First-principles data

At the HSE06 on r2SCAN+rVV10 geometries level, a free-standing (100) film of 6 cation layers cut from non-polar orthorhombic (Pbcn) HfO2 (indexed on a 4.9 × 5.7 × 5.2 Å cell, at -1.5% biaxial strain, bare) (remark: not checked against measurements; the k-mesh can miss a band edge) shows an average bulk-based EA of the two surfaces of 2.08 eV.

According to r2SCAN+rVV10, an antipolar Pbca ZrO2 (211) slab in vacuum (3 cation layers) (indexed with a = 10.1 Å, b = 5.3 Å, c = 5.1 Å, no adsorbates) (remark: not checked against measurements; the k-mesh can miss a band edge) has an average bulk-based EA of the two surfaces of 3.08 eV.

According to one-shot HSE06 on r2SCAN+rVV10 orbitals and geometries, a free-standing (001) film of 6 cation layers cut from monoclinic (P21/c) Hf0.5Zr0.5O2 (Hf and Zr in alternate planes, with 2 HCl taken up on each face per 27 Å² cell) (remark: not checked against measurements; sensitive to the arrangement of H; the k-mesh can miss a band edge) has an electron affinity from the bulk band edge for the surface with the higher vacuum level of 4.28 eV and a depth of the bulk conduction band minimum below vacuum on the lower-vacuum-level side of 4.11 eV.

According to r2SCAN+rVV10, free-standing TiO2 in the rutile structure (P42/mnm, (101) slab, thickness = 6 cation layers) (bare slab, in-plane cell relaxed, areas from the unrelaxed cell) (remark: not checked against measurements; the k-mesh can miss a band edge) has an average bulk-based EA of the two surfaces of 4.70 eV.